Computed values

According to revPBE, Pd2BaPAs [#123] (remark: doubtful) has a D(E) averaged from about 0.4 eV below to about 0.4 eV above EF of 0.406 states/eV per atom. At the PBE level, V_Sn^{0} in magnesium tin nitride MgSnN2 [#187] (32-atom cell) (remark: doubtful) shows a D(E) averaged from about 0.4 eV below to about 0.4 eV above EF of 0.554 states/eV per atom. At the LDA level, I_Te (next to 3 W) in WNbS2Te2 [#156] (1 in 8) (remark: doubtful: the average over energy may be far from the value at the Fermi level itself, and can even change the other way) shows a D(E) averaged from about 0.4 eV below to about 0.4 eV above EF of 0.453 states/eV per atom. At the PBE+U level, V_Zr^{0} in zirconium titanium nitride ZrTiN2 [#166] (28-atom cell) shows a D(E) averaged from about 0.4 eV below to about 0.4 eV above EF of 0.283 states/eV per atom. According to PBEsol, intermetallic LiZn3 [#194] has a D(E) averaged from about 0.4 eV below to about 0.4 eV above EF of 0.240 states/eV per atom. At the r²SCAN level, ZnPt3S5O [#38] shows a D(E) averaged from about 0.4 eV below to about 0.4 eV above EF of 0.205 states/eV per atom. At the vdW-DF-cx level, V_Nb^{0} in niobium tungsten sulfide NbWS4 [#187] (24-atom cell) shows a D(E) averaged from about 0.4 eV below to about 0.4 eV above EF of 0.278 states/eV per atom. At the RPBE level, NaCl-type AlAs shows a D(E) averaged from about 0.4 eV below to about 0.4 eV above EF of 0.381 states/eV per atom. According to PBEsol, Sc_Ta in Ta [#229] (1 in 32) has a D(E) averaged from about 0.4 eV below to about 0.4 eV above EF of 1.284 states/eV per atom. At the PBEsol level, N_C (next to 2 Mo and 4 Ti) in titanium molybdenum carbide TiMoC [#119] (25% N) shows a D(E) averaged from about 0.4 eV below to about 0.4 eV above EF of 0.655 states/eV per atom. According to LDA, Nb4CP3 [#156] has a D(E) averaged from about 0.4 eV below to about 0.4 eV above EF of 0.451 states/eV per atom. At the r²SCAN level, L12 Cu3Pt shows a D(E) averaged from about 0.4 eV below to about 0.4 eV above EF of 0.385 states/eV per atom. At the PBEsol level, P_Si (site 6 of 7) in Sn2Ge3Si7 [#156] (14.3% P) shows a D(E) averaged from about 0.4 eV below to about 0.4 eV above EF of 0.189 states/eV per atom. At the r²SCAN+rVV10 level, B1 YSb shows a D(E) averaged from about 0.4 eV below to about 0.4 eV above EF of 0.125 states/eV per atom. According to optB86b-vdW, Sn_In (site 5 of 5) in intermetallic Au4In7Bi [#38] (14.3% Sn) has a D(E) averaged from about 0.4 eV below to about 0.4 eV above EF of 0.358 states/eV per atom. According to PBEsol, V_Be^{0} (site 2 of 3) in intermetallic Be3Cu [#12] (24-atom cell) has a D(E) averaged from about 0.4 eV below to about 0.4 eV above EF of 0.163 states/eV per atom.